Calculated properties

* glassy InGaZnO₄, O atom (bonded to 1 In and 2 Ga; 2.82 Å from the defect) at an O vacancy holding one H (charge -1; as H on metal; the missing O was bonded to 3 In and 1 Zn; nearest metals In at 2.1 Å, Zn at 2.3 Å, In at 2.5 Å, In at 2.8 Å and Ga at 3.0 Å): r²SCAN (remark: such values missed their lab check; a learned potential made the glass; it may ionize in a larger cell; metals trap two of the electrons, and in HSE06 such forms are almost never as stable as charge +1; includes a lasting rearrangement of the glass) electric quadrupole coupling constant C_Q of the O-17 nucleus 4.55 MHz, quadrupole asymmetry parameter η 0.15